Simulation summary

GGA-PBE predicts that CoPtGeSi (space group P21, #4) (+1.2% uniaxial strain along [100]) has a N(E) within ~0.2 eV of EF of 0.543 states/eV per atom, a strain energy per atom of 0.430 meV atom⁻¹ and a uniaxial stress σ (positive in tension) of 0.771 GPa.
HSE06+D3(BJ) predicts that TaVS5 (space group Pm, #6) has a theoretical band gap of 0.00 eV.
rev-vdW-DF2 predicts that HfNbVSi6 (space group P2, #3) has a N(E) within ~0.2 eV of EF of 0.275 states/eV per atom.
PET-OMAD-S (machine-learned potential) predicts that Cd2BiCl (space group R-3m, #166) has an enthalpy of formation of -0.22 eV per atom.
GGA-PBEsol predicts that Pb2SbBr (space group P3m1) (remark: without LO-TO splitting) has an ω_max(Γ) of 119 1/cm.
GGA-PBEsol predicts that PrPt4In (space group F-43m, #216) (+1.5% biaxial strain in the (001) plane, other dimensions held) has a mean NN distance of 2.839 Å, a shortest Pr–neighbor distance in the first coordination shell of 3.151 Å and a largest Pr–ligand distance in the first coordination shell of 3.312 Å.
GGA-PBE predicts that HgZnGaSb2 (space group P2/m, #10) has an enthalpy of formation of 0.14 eV per atom.
r²SCAN gives Sn3Si2C (space group I-4m2, #119) an atomic volume of 23.2 A^3/atom.